Simulation summary

Crystal & Symmetry & Method & Conduction-band effective mass [m_0] \\
\hline
Fr$_{2}$KInH$_{2}$F$_{4}$ & I4/mmm, No. 139 & PBEsol & 0.74 \\
Cs$_{5}$AgI$_{4}$ & I4/mmm, No. 139 & PBEsol & 0.49 \\